Calculated properties

Q: What does evGW0@PBEsol give for Cs2KYBr6 (space group Fm-3m) (+1.2% biaxial strain in the (001) plane)?
A: The calculated bandgap is 6.77 eV.

Task: estimate the DFT-HSE06 result for Al5Ga3N8 (space group C222) (-1.5% uniaxial strain along [100]).
Answer: calculated bandgap 3.70 eV

Task: estimate the SCAN result for SeS2 (space group P-3m1, no. 164) (remark: doubtful: it includes the strain energy of another functional's geometry).
Answer: energy per atom referenced to the R-3m structure -1.22 meV atom⁻¹

Task: estimate the SevenNet-0 (machine-learned potential) result for YSc2In2N5 (space group R3m, no. 160).
Answer: volume per atom 12.7 A^3/atom

Q: What does r2SCAN+D3(BJ) give for PtNb2S6 (space group C2/m, no. 12) (biaxially strained by +1.2% in the (001) plane)?
A: The volume per atom is 19.6 A^3/atom.

Task: estimate the DFT (LDA) result for C9H3Cl2NO2S (space group C2/c, no. 15) (under an applied pressure of 4.5 GPa).
Answer: directionally averaged hole effective mass (harmonic mean) 3.089 m₀

Task: estimate the DFT-HSE06 result for TiMo (space group Pmmn).
Answer: volume per atom 15.9 A^3/atom

Task: estimate the DFT-r2SCAN result for Cs3MnCl5 (space group I4/mcm).
Answer: a-axis length 9.242 Å, unit-cell parameter c 14.87 Å, density ρ 3.299 g/cm^3 and ⟨d_NN⟩ 2.863 Å
In experiments on it, a = 9.21, c = 14.97 Å (Cs3CoCl5 type, X-ray diffraction) and the density is 3.3 g/cm³ (Cs3CoCl5 type, X-ray density).

Q: What does DFT-PBEsol give for Mg5MnPt6 (space group Immm, no. 71) (remark: not the ground state; without LO-TO splitting)?
A: The top zone-centre optical mode is 342 cm^-1.

Task: estimate the DFT-PBEsol result for NaHg2GaO4 (space group I-42m).
Answer: density ρ 7.573 g/cm^3, ⟨d_NN⟩ 2.018 Å, a-axis length 5.247 Å and ⟨d_NN⟩ (Hg site, 4-fold coordination) 2.252 Å

Q: What does MACE-MPA-0 (machine-learned potential) give for TiNbNi2Cu (space group Ama2)?
A: The lowest Γ-point phonon frequency excluding acoustic modes (imaginary reported as negative) is -62.77 cm^-1.

Task: estimate the rVV10 result for C4F12O5Sb2 (space group C2/c, no. 15).
Answer: lowest Γ-point phonon frequency excluding acoustic modes (imaginary reported as negative) 29.93 cm^-1